DFT results

* aqueous [Bi(C3H4N2)2(H2O)6]³⁺, dodecahedral, singlet, ligand bound by 2 ring N, protonated at ring N ×2; ligand, in any protonation state: imidazole: B3LYP-D4/C-PCM with 12 explicit outer waters d_av(Bi–N_ring) 2.402 angstrom, average Bi–O_w bond distance 2.662 angstrom, H-bond count with outer waters (solute as donor) 12, number of HOH···solute hydrogen bonds from the outer waters 4